crystal, system, method, remark, Bader charge of O (ground state) [e], "Bader charge of O (with the core hole, counting its charge) [e]", adsorbate's gain of Bader electrons with the core hole (which overstates the charge transfer)
clean Cu(111) surface, "O atom (bonded to 3 Cu of the surface) of the adsorbed product of the step OH* → O* + H* (earlier: OH is adsorbed alone), θ = 1.14 nm⁻²", r2SCAN on r2SCAN+rVV10 geometries, the product may have lower forms, -0.97, -0.72, 0.76